DFT results

- α-cristobalite SiO2(101) with 4.9 single silanols per nm², gain peak (mostly the O-H stretch of hydrogen-bonded OH bonded to Si; the higher in wavenumber of 2 such) in the infrared difference spectrum (after less before, reacting groups only, field normal to the surface, 20 cm-1 line width) of the step O-H* + Hf(MeCp)2Me(OMe) → O-Hf(MeCp)2(OMe)* + CH4, 1.6 nm² cell: r²SCAN+rVV10 (remark: not checked against measurements; the product may have lower forms) gain in integrated IR intensity per cell, taken as that of one line of matching height 310 km/mol
- dimerized Si(100) slab (2×1 reconstruction, one terminal H per dimer atom), gain peak (mostly the symmetric C-H stretch of CH3 bonded to N) in the infrared difference spectrum (after less before, reacting groups only, field normal to the surface, 20 cm-1 line width) of the step Si-H* + HfCp(NMe2)3 → Si-Hf(C5H5)(NMe2)2* + HNMe2, 1.2 nm² cell: r²SCAN+rVV10 (remark: not checked against measurements; this method's intensities are noisy on Si and Ge, and weak ones by twofold or more; the product may have lower forms) gain in integrated IR intensity per cell, taken as that of one line of matching height 50 km/mol